First-principles data

We ran ωB97M-V//r²SCAN+rVV10 on the reaction Zr* + 4 F* + 2 N2H4(g) → Zr vacancy + ZrF4(N2H4)2(g) at a top Zr atom (originally bonded to 6 F; already out on the surface, 6.4 Å from its lattice site) on fluorinated monoclinic ZrO2(-111), with 18.0 F per nm² (in a rebuilt form of the surface, 1.33 nm² cell) (remark: not checked against measurements; the surface has many rebuilt forms, and lower ones may exist; the surface is metastable, as it has a lower form) and found that its overall reaction energy per atom removed is 0.35 eV.

We ran r²SCAN+rVV10 on the etch reaction SnF4(s) + 2 N2H4(g) → SnF4(N2H4)2(g) of SnF4 (bulk) (I4/mmm) and found that its overall reaction energy per atom removed is -0.73 eV.